Calculated properties

LC-ωPBE-D3(BJ)/SMD//B3LYP-D4 gives the breaking of the Si–N bond by two molecules of aqueous HF in a Si(NHSiH$_{3}$)F$_{2}$-NHSiH$_{3}$ cluster representing silicon nitride (explicit solvation by 3 extra waters, 1 molar etchant in preassociated form, associative channel) (remark: this method missed its lab check; ωB97M-V's Si-N barriers are far below those from measured etch rates) a ΔG‡(25 °C, largest rise from reactants or any earlier minimum) of 48.6 kJ/mol and a log10 of the reaction rate per bond in 1/s from the Eyring equation at 25 °C with the preassociated etchant complex at 1 M of 4.3.
r2SCAN meta-GGA predicts that the W$_\text{Hf}$–Ca$_\text{Hf}$ pair in baddeleyite-type hafnium oxide (ground-state structure at each charge state q) (remark: not checked against measurements) has a (0/−) charge transition level above the VBM of 2.72 eV, a linear pressure coefficient of ε(0/-1) − E$_{VBM}$ of 11 meV/GPa and a d[E$_{C}$ − ε(0/-1)]/dP of -6 meV/GPa.
HSE06-D3(BJ)//r²SCAN+rVV10 gives the reaction O-AlMe2* + H2 → O-AlHMe* + CH4 (co-reactant's ligand exchange; following O-H* + AlMe3 → O-AlMe2* + CH4; the grafted Al is bonded to one O and one OH of the surface) on α-cristobalite SiO$_{2}$(101) surface with 4.9 single silanol groups/nm² (simulation box cross-sectional area: 1.63 nm2) a slab ε$_{LUMO}$ referenced to the vacuum level (after the step, any evolved gas removed) of -1.38 eV.
optB88-vdW//rev-vdW-DF2 predicts that the dissociation of adsorbed Rh(acac) into Rh* and acac* on Rh(100) (acac: acetylacetonate) (remark: this method puts whole depositions too far uphill) has a reaction energy at infinite separation of the adsorbed species of 0.07 eV.
rev-vdW-DF2 gives H adatom on Ru(0001) precovered with 4.9 I atoms per nm² (slab area 1.02 × 10⁻¹⁴ cm² per cell) a Bader charge on the adsorbate (net) of -0.23 e, a ΔΦ (after minus before adsorption) of 0.01 eV and an upper end of the adsorbate's harmonic vibrational spectrum of 1220 cm^-1.
rev-vdW-DF2 gives Co/Si-terminated CoSi$_{2}$(110) with adsorbed CH$_{3}$CHCCHCCHCH a Bader charge on the adsorbate (net) of -2.30 e, a Δφ on adsorption at 1.21 nm² per adsorbate of -0.67 eV and an upper end of the adsorbate's harmonic vibrational spectrum of 3044 cm^-1.
r2SCAN meta-GGA predicts that the P$_\text{Si}$–Mg$_\text{Si}$ pair in 4H-silicon carbide (4H structure, charge state -1, defect point group C1) has a d$_{min}$(P–C) at the defect of 1.736 Å and a total magnetic moment (spin contribution) of 0 Bohr magnetons.
rev-vdW-DF2 gives a single Cl adatom on monolayer 1T-PtSe2 (remark: the same calculation in r2SCAN+rVV10 missed its lab check on barriers) an E$_{d}$ (hopping, easiest direction) of 0.175 eV.